Calculated properties

At the r2SCAN+rVV10//rev-vdW-DF2 level, the RuF5* + Zn* → RuF4* + ZnF* step on the (0001) surface of Ru (remark: the same calculation in rev-vdW-DF2 missed its lab check; the saddle is only one stage's, and another may be higher; DFT didn't follow the whole path) shows a ΔE‡ from the separately adsorbed reactants of 0.06 eV.
At the scalar-relativistic r2SCAN level, an isolated neutral O–V atom pair (lowest electronic state identified) shows a HOMO eigenvalue at an interatomic distance of 0.4 Å of -3.12 eV, a HOMO eigenvalue at an interatomic distance of 0.45 Å of -3.15 eV, a HOMO eigenvalue at an interatomic distance of 0.5 Å of -3.16 eV, a HOMO eigenvalue at an interatomic distance of 0.6 Å of -3.08 eV, a HOMO eigenvalue at an interatomic distance of 0.7 Å of -2.94 eV and a HOMO eigenvalue at an interatomic distance of 0.8 Å of -2.99 eV.
According to ωB97X-D3(BJ), gaseous Ir(SiH3)(CO)⁻ (doublet, anion of: carbonyl(silyl)iridium) has an interatomic distance d(Ir-Si) of 2.466 angstrom, an interatomic distance d(Ir-C) of 1.841 angstrom and a θ_C-Ir-Si of 179 °.
According to B3LYP-D4/C-PCM, the TS1 structure on the aqueous-phase pathway for Si–O scission of Si(OH)2F-OSiH3 (a molecular model of SiO2) by the OH⁻ anion (1 further explicit water, etchant at 1 mol/L, associative path; at this point: Si-O forms and H transfer) has a silicon–oxygen separation along the bond to the leaving group of 1.635 angstrom, an absolute value of the imaginary frequency of 189 cm^-1, a r(Si–O, forming) of 2.441 angstrom and an angle between the forming bond and the leaving-group bond of 86 °.